First-principles data

| compound | symmetry | theory | remark | result |
|---|---|---|---|---|
| Co6CrSiW4 | R-3m, No. 166 | DFT-r2SCAN | the magnetic order is undecided | maximum on-site magnetic moment 0.12 Bohr magnetons; saturation magnetization 0.00 T; Fermi-level spin polarization magnitude 1 %; FM stabilisation energy against the most favourable competing order 0.0 meV per magnetic atom |
| AsFeO6Y | P1, No. 1 | r2SCAN+U+rVV10 | - | atomic volume 12 Å3/atom |